HSE06 on r2SCAN+rVV10 geometries run on HfO₂:Sr (Pca2₁, 6.25% cation-site substitution, 3.12% of O sites vacant for charge balance), (001) film, 0% biaxial strain, Hf₃₀Sr₂O₆₂ SQS cell, homogeneous polarization switching via Pbcm with O crossing the cation planes (remark: not checked against measurements) finished: activation barrier for ferroelectric switching = 167.0 meV per formula unit
r2SCAN meta-GGA run on V_O+F near the SiO₂/Si₀.₇₅Ge₀.₂₅(001) interface, with the Si₀.₇₅Ge₀.₂₅ strained to Si, a-SiO₂ side of interface 1, d = 0.4 Å (remark: one site in one model; not checked against measurements) finished: F binding energy at fixed charge state q = +1 (free-atom reference, positive = bound) = 7.46 eV, E_bind(F) (relative to the isolated atom, ε_F at the VBM of Si₀.₇₅Ge₀.₂₅, positive if exothermic) = 4.56 eV